A Ti–Ca defect pair (Ti_Zr–Ca_Zr) in baddeleyite (zirconia) (charge -1, spin 1/2, about C1 symmetry, nucleus: Zr with 7 O at 1.99 to 2.35 Å, 2.19 Å from the atom with the most spin) was studied in PBEsol on HSE06 geometries (remark: this charge is never the stable one; the isotropic part is numerically unsure by about 3 MHz; the isotropic part lacks core polarization), where its a_iso(⁹¹Zr) equals 8.85 MHz.